Calculated properties

r2SCAN run on Na2Sr2ZnHgBi2 (space group P-4m2, tetragonal), superlattice, 2/2 stacking finished: volume = 30.2 Å^3/atom
r2SCAN+SOC run on Hf2TaNbSi2 (space group Pma2, orthorhombic), superlattice, 1/1 stacking (remark: doubtful: it includes the strain energy of another functional's geometry) finished: formation energy per atom = -0.71 eV atom⁻¹